First-principles data

## bare monoclinic ZrO2(-111), surface O atom (bonded to 2 Zr, and to Sn of the adsorbate; 0.1 Å above the adsorbate-free surface's top heavy atom) beside intact adsorbed Sn(NMe2)4, coverage 0.75 per nm²
r2SCAN+rVV10 results
d_min(O–Zr): 2.06 Å
longest O–Zr bond: 2.17 Å
d(O–Sn_ads): 2.24 Å